Experimentally, PdNiGe (P4/nmm) has a = 3.595, c = 6.272 Å (PbFCl type, X-ray diffraction) and a density of 9.74 g/cm³ (PbFCl type, X-ray density, X-ray diffraction). When tetragonal palladium nickel germanide PdNiGe (P4/nmm) is calculated with PBE, the lattice constant a is 3.642 Å, the lattice constant c is 6.294 Å, the density is 9.459 g/cm³ and the mean distance to the nearest neighbour is 2.419 Å.
We ran PBE+D3(BJ) on H4MgCdO4 (C2/m) and found that its lattice constant a is 10.86 Å, its lattice constant b is 3.323 Å, its lattice constant c is 5.875 Å, its density is 3.794 g/cm³, its mean distance to the nearest neighbour is 1.218 Å and its β of the conventional cell is 122.3 °.